When the etch step (*O)3SiF + H2O(g) → (*O)2SiF(OH) + *OH (H2O breaking the Si-O back bond) on α-quartz SiO2(10-10) with 7.6 vicinal silanols per nm² (1.31 nm² cell) is calculated with r2SCAN+rVV10, the change in surface-normal dipole per cell with products adsorbed vs. the pre-reaction surface (outward positive) is 0.09 e Å.
When the etch step (*N)2SiF2 + HF(g) → (*N)SiF3 + *NH (HF breaking the Si-N back bond; once the site has reacted with 1 HF) on NH₂/NH-terminated β-Si₃N₄(101̄0) (4.5 NH₂/nm², 4.5 NH/nm²) (cell area 1.32 nm²) is calculated with r2SCAN+rVV10, the change in surface-normal dipole per cell with products adsorbed vs. the pre-reaction surface (outward positive) is -0.06 e Å.